First-principles data

According to transition-state theory on optB88-vdW//r2SCAN+rVV10, the reaction hexyne → C6H9* + H* (by C-H scission; hexyne = 3-hexyne) on bare C54 TiSi$_{2}$(001) surface (A = 1.57 nm², P = 10 Pa) (remark: r2SCAN+rVV10 missed its lab check on sticking probabilities; the slab has a lower form) has a base-10 logarithm of the reverse rate coefficient in s⁻¹ at 250 °C of 9.8 and a log10 γ (γ = reaction probability per collision) at 250 °C of 0.0.
According to RPBE + transition-state theory with r2SCAN vibrations, complex of one Re atom on an Al site and one Al vacancy in AlRe$_{2}$ (I4/mmm) (remark: the same calculation in r2SCAN missed its lab check on diffusion in compounds) has a base-10 logarithm of the point-defect diffusivity (cm²/s) at 300 °C for migration within the basal plane of -29.4.
At the r2SCAN+rVV10 level, titanium-doped HfO$_{2}$, monoclinic P21/c polymorph, 12.5% cation-site doping (zero external stress, random alloy modelled by one Hf$_{28}$Ti$_{4}$O$_{64}$ SQS) (remark: not checked against measurements) shows a relative energy (polar Pca2_1 phase = 0) of -51.5 meV per formula unit.
According to CCSD(T)//ωB97X-D3(BJ), the gas-phase DEA reaction BCl$_{2}$(O$_{2}$CH) + e⁻ → BCl(O$_{2}$CH) + Cl⁻ (remark: not checked against measurements) has a minimum energy thermochemically required for the reaction at 0 K of 0.85 eV.
At the DFT (r2SCAN) level, an O vacancy capturing one H in amorphous Ga-Zn-O (Ga:Zn = 2:1) (mean value over the sites) (remark: a learned potential made the glass; not checked against measurements; the RPA puts such levels lower in energy; some of its traps are shallow in r2SCAN, and may ionise in a larger cell) shows a charge-state transition level (1-/1+) under the CBM of -0.47 eV and a +1/-1 defect level depth below the conduction band edge (positive = below E$_{C}$), after any hop to a lower-energy site in each charge state of -0.51 eV.
According to r2SCAN with HSE06 band edges, Sn on S's site in zinc-blende CdS (F-43m) (in the growth that favours it most, with chemical potentials relative to the elements of 0 eV for Sn and -1.61 eV for S) (remark: not checked against measurements) has a formation energy in the +2 charge state with the Fermi level at the valence band maximum of 0.33 eV, a formation energy in the +1 charge state with the Fermi level at the valence band maximum of 1.04 eV, a formation energy in the 0 charge state with the Fermi level at the valence band maximum of 2.42 eV, a formation energy in the -1 charge state with the Fermi level at the valence band maximum of 4.36 eV and a defect formation energy at mid-gap of 2.10 eV.
At the DFT (r2SCAN) level, an In atom (bonded to 6 O; to 5 O without the defect; 3.56 Å from the defect) at an O vacancy (charge +2; the missing O was bonded to 1 In and 2 Ga; nearest metals Ga at 2.0 Å, Ga at 2.1 Å, In at 2.2 Å, Ga at 3.2 Å and In at 3.2 Å) in amorphous ternary oxide containing indium and gallium in a mole ratio of 3 to 1 (remark: such values missed their lab check, which had only other elements; a learned potential made the glass) shows a C_Q(¹¹⁵In) of 306 MHz and an EFG tensor asymmetry of 0.29.
According to r2SCAN + a Boltzmann size-effect model, InIrLi$_{2}$ (F$\bar{4}$3m) (J ∥ [10$\bar{1}$] on (111), single crystal, Fuchs-Sondheimer-type diffuse surfaces with p = 0) (remark: not checked against measurements; its bulk resistivity comes from a calculation that missed its lab check) has a resistivity at 295 K for a film thickness of 5 nm of 17.1 uOhm cm, a resistivity at 295 K for a film thickness of 10 nm of 12.6 uOhm cm and a resistivity at 295 K for a film thickness of 20 nm of 10.1 uOhm cm.
According to r2SCAN+rVV10//rev-vdW-DF2, CCHCC(C)O_ads on iridium (211) (remark: the same calculation in rev-vdW-DF2 missed its lab check) has a formation energy w.r.t. CH$_{4}$(g) + H$_{2}$O(g) + H$_{2}$(g) of 6.75 eV.
According to B2GP-PLYP-D3(BJ)//ωB97X-D3(BJ), the reaction Sn(O$_{2}$CH)(g) + e⁻ → Sn⁺(g) + O$_{2}$CH(g) + 2e⁻ (remark: not checked against measurements) has a minimum energy thermochemically required for the reaction at 0 K of 11.34 eV.
According to harmonic transition-state theory on rev-vdW-DF2, the reaction Pt(cyclo[CCHCHCHCH])(CH3)3* → Pt(CH3)3* + cyclo[CCHCHCHCH]* on Si-terminated PtSi(011) (axes b < a < c) (remark: this method missed its lab check on barriers) has a log10 of the rate constant of the forward reaction in s⁻¹ at 200 °C of 5.9, a log10 of the rate constant of the forward reaction in s⁻¹ at 300 °C of 7.3, a log10 of the rate constant of the forward reaction in s⁻¹ at 400 °C of 8.3 and a log10 of the reverse rate constant in s⁻¹ at 300 °C, per site at unit coverages of 1.2.
According to ωB97M-V//ωB97X-D3(BJ), the gas-phase dissociative ionization e⁻ + GaH3(SMe2) → GaH2(SMe2) + H⁺ + 2 e⁻ (remark: not checked against measurements) has a minimum energy thermochemically required for the reaction at 0 K of 16.94 eV.
According to r2SCAN (VASP), W substituting for Al at the (111) coherent twin boundary in aluminum (Fm$\bar{3}$m) has a defect relaxation volume away from the fault, in the bulk-like region of -2.8 Å3.
According to rev-vdW-DF2, Al(CH$_{3}$)$_{3}$ on Al/Ni-terminated NiAl(110) with 22.4 preadsorbed Ni atoms per nm² (periodic surface cell of 0.94 square nanometres) (remark: the surface itself rearranges; the program warned about an electronic state; the layer rearranges into a higher form than its reference, and a lower one may exist; an adsorbed state may be short-lived) has an adsorbate net charge from Bader charge analysis of 0.50 e, a Δφ on adsorption of -1.03 eV and a highest harmonic wavenumber of the adsorbate of 3016 cm⁻¹.
According to B2GP-PLYP-D3(BJ)//ωB97X-D3(BJ), the gas-phase DEA reaction TaF$_{3}$Cl$_{2}$ + e⁻ → TaF$_{2}$Cl$_{2}$ + F⁻ (remark: not checked against measurements) has a minimum energy thermochemically required for the reaction at 0 K of 2.40 eV.
At the hybrid DFT (HSE06) level, wurtzite AlN co-doped with Zn (16.7% of cation sites) and V (8.33% of cation sites) (single-domain, fully relaxed Al$_{36}$Zn$_{8}$V$_{4}$N$_{48}$ supercell, one special quasi-random structure) (remark: the same calculation in r2SCAN+rVV10 missed its lab check) shows a piezoelectric tensor component d$_{33}$ of 5.4 pm/V, a piezoelectric tensor component d$_{31}$ of -2.1 pm/V, a piezoelectric tensor component d$_{15}$ of -2.1 pm/V and an effective thin-film piezoelectric constant d33,f, clamped in plane, along c of 3.98 pm/V.
At the RPBE level, the vacancy-mediated Y self-diffusion jump in YAl$_{3}$ (P6$_{3}$/mmc) (d = 4.29 Å, Δ(x, y, z) = (0.33, 0.67, 0.5) in fractional coordinates) (remark: not checked against measurements; may depend on the cell's size) shows a forward hop barrier of 4.15 eV.
At the r2SCAN with HSE06 band edges level, P at the Si position in zircon-type hafnium silicate (remark: the host's gap may be too narrow; this method missed its lab check) shows a charge-state transition level (1-/1+) referenced to the VBM of 5.64 eV and a charge-state transition level (1-/1+) under the CBM of 1.61 eV.
At the ωB97M-V/C-PCM//B3LYP-D4 level, Ge-Ge bond cleavage by F⁻ in the germanium cluster model GeHF$_{2}$-GeH$_{3}$ in water (explicit solvation by 3 further H2O, 1 mol dm⁻³ etchant, by an associative mechanism) (remark: this method missed its lab check; no saddle was found, so a constrained structure stands in for it; in ωB97M-V/SMD it lies below a neighboring minimum, so is no barrier from that side) shows a Gibbs free energy of the first transition state (Ge-F bond formation) relative to the separated reactants at 25 °C of 38.8 kJ mol⁻¹.
According to r2SCAN+rVV10, an inhibitor layer of benzotriazole (bound by benzotriazole + OH* → C6H4N3* + H2O) on a-SiO$_{2}$ (4.1 OH/nm²) (1.45 nm² periodic slab model) (remark: this method missed its lab check on layers' densities and losses; one patch of a glass that a learned potential made; the full layer is unfavourable at 200 °C and 100 Pa; the slab has a lower form) has a full-layer coverage, until sites run out or further molecules gain over 0.6 eV less than the first of 2.1 molecules per nm².
According to DFT (r2SCAN), a Zn atom (neighbours O at 1.95, 2.01, 2.06, 2.09 and 2.13 Å; nearest metal Ga at 2.97 Å; 4.4 Å from the defect) at interstitial H (charge 0; as H on metal; nearest metals Zn at 1.7 Å, Ga at 2.1 Å, Zn at 2.8 Å, Ga at 3.2 Å and In at 3.4 Å) in melt-quenched amorphous InGaZnO$_{4}$ (quench rate 3 K/ps) (remark: a learned potential made the glass; this form is never the stable one in HSE06) has a s-like net spin within the atom's PAW radius of 0.000 electrons, an atomic p spin population (PAW sphere) of 0.001 electrons and a spin-up minus spin-down d occupation in the atom's PAW sphere of 0.008 electrons.
According to r2SCAN+rVV10, the reaction [C5H6O2]H* + MoO2Cl2 → [C5H6O2]MoOCl2(OH)* at a full inhibitor layer of acetylacetone (enol) (bound by Hacac → C5H7O2* + ½ H2; 2.4 per nm²) on clean Pt(111) surface (1.67 nm² periodic slab model) has a net Bader charge of the reacting H atom at the TS of 0.64 e and a net Bader charge of the reacting Mo atom at the TS of 2.51 e.
According to LAK on r2SCAN geometries, an In atom (bonded to 5 O; 3.99 Å from the defect) at an O vacancy holding one H (charge -1; as H on metal; the missing O was bonded to 3 In; nearest metals In at 1.4 Å, In at 1.9 Å, In at 2.3 Å, In at 3.1 Å and In at 3.8 Å) in non-crystalline In$_{2}$O$_{3}$ (remark: such values missed their lab check, which had only other elements; a learned potential made the glass; metals trap two of the electrons, and in HSE06 such forms are almost never as stable as charge +1) has a C_Q(¹¹⁵In) of 311 MHz.
According to ωB97M-V//ωB97X-D3(BJ), the gas-phase dissociation Si(SiMe3)F2⁺ → Si(SiMe3)F⁺ + F (remark: not checked against measurements) has a fragmentation energy at 0 K of 6.14 eV.
According to ωB97M-V/SMD//B3LYP-D4 with no outer waters, [Ca(C$_{2}$H$_{6}$O$_{7}$P$_{2}$)(H$_{2}$O)$_{5}$]⁰(aq) (capped trigonal prismatic, singlet, ligand bound by 2 phosphoryl O, protonated at alcohol O and phosphoryl O ×2; ligand, in any protonation state: 1-hydroxyethane-1,1-diphosphonate) has an IAO partial charge of Ca of 1.75 e, an intrinsic atomic orbital charge on the 1-hydroxyethane-1,1-diphosphonate ligand of -1.89 e, a mean q$_{IAO}$ per H₂O ligand of 0.03 e and an IAO partial charge of the most positively charged hydrogen atom of 0.432 e.
At the r2SCAN+rVV10 on rev-vdW-DF2 geometries level, an ordered monolayer of the phosphonic acid C11H26NO3P (R-PO(OH)2 → RPO3H* + H*, R = 11-aminoundecyl, H* on a surface anion) on adsorbate-free Cu$_{2}$O(111) (4.84 × 10¹⁴ molecules/cm², 3 per cell) (remark: not checked against measurements; a non-stoichiometric surface may be more stable; not every molecule is bonded to the surface; protons moved, so the layer isn't quite the equation's product; includes a rearrangement of the surface) shows a monolayer formation energy per molecule from the uncoated substrate and the vapor (negative values favorable) of -3.08 eV.
According to PBEsol ΔSCF on r2SCAN+rVV10 geometries, an O atom (bonded to C, and to 2 Ru of the surface) of intact adsorbed butanal on Ru(0001)-(2×2) with 0.25 ML of O in hcp sites (coverage = 0.99/nm2) (remark: its lab check passed, but had no case like this) has an O 1s BE (vs. E$_{F}$, one-point calibration to experiment) of 530.83 eV.
According to RPA+rSE@PBEsol//r2SCAN+rVV10, MeNH2 adsorbed on hydroxylated monoclinic HfO2(-111), with 2.3 terminal OH and 2.3 bridging OH per nm² (adsorbed without dissociation, 0.76/nm²) (remark: not checked against measurements) has a binding energy to the surface (negative if bound) of -1.61 eV.
According to B3LYP-D4/C-PCM, the third transition state in the aqueous cleavage of the Si-N bond of Si(NH2)2F-NHSiH3 (a cluster model of silicon nitride) by NH2O⁻ (3 further explicit waters, etchant at 1 mol/L, associative path; at this point: Si-O forms) has a Si–N distance to the leaving group of 1.759 Å, a magnitude of the imaginary vibrational frequency of 99 cm⁻¹, a d(Si–O) of the forming bond of 2.613 Å and a ∠(forming bond, bond to LG) of 175 degrees.
At the ωB97M-V/SMD//B3LYP-D4 level, the aqueous reaction Sn(OH)$_{3}$-OSi(OH)$_{3}$ + F⁻ (Sn–O cleavage, Sn silicate cluster model) (1 M etchant, 3 more waters treated explicitly, bond from the metal to the incoming group forms first) (remark: this method missed its lab check; includes the metal's uptake of water; the metal may hold too few waters; forms with a further bridge, which can be much lower, were left out) shows an electronic energy of the pre-reaction complex with respect to the separated reactants of -118.9 kJ mol⁻¹, an electronic energy of the first saddle point (Sn–F bond formation) measured from the separated reactants of -101.5 kJ mol⁻¹, an electronic energy of the first intermediate (bond intact, new non-water ligand on the metal) relative to the separated reactants of -157.3 kJ mol⁻¹, an electronic energy of the transition state involving 2 hydrogen transfers (TS2) referenced to the infinitely separated reactants of -119.3 kJ mol⁻¹, an E$_{el}$(INT2) − E$_{el}$(separated reactants) with the bond intact and a new non-H2O ligand on the metal of -135.0 kJ mol⁻¹ and a ΔE(TS3, Sn–O cleavage) relative to isolated reactants of -121.7 kJ mol⁻¹.
According to LAK on r2SCAN geometries, an O atom (of a hydroxyl; neighbours In at 2.25 Å (which has 6 O), In at 2.37 Å (6 O); H at 0.968 Å; 0.97 Å from the defect) at interstitial H (charge -1; as a hydroxyl; nearest metals In at 2.7 Å, In at 2.7 Å, In at 3.0 Å, In at 3.3 Å and In at 3.5 Å) in amorphous In-Ga-Zn oxide (In:Ga:Zn = 3:1:1) (remark: such values missed their lab check; a learned potential made the glass; it may ionize in a larger cell; metals trap two of the electrons, and in HSE06 such forms are almost never as stable as charge +1; the sign means little, as η is near 1) has a C_Q(¹⁷O) of 7.06 MHz and an EFG tensor asymmetry of 0.90.
According to r2SCAN+rVV10, zinc and tantalum co-doped AlN, rocksalt phase, at 33.3% and 16.7% of the cation sites, respectively (zero external stress, random alloy modelled by one Al$_{24}$Zn$_{16}$Ta$_{8}$N$_{48}$ SQS) has an average AIM (Bader) charge of Al of 2.53 e, an average AIM (Bader) charge of Ta of 2.62 e, an average AIM (Bader) charge of Zn of 1.19 e and an average AIM (Bader) charge of N of -2.10 e.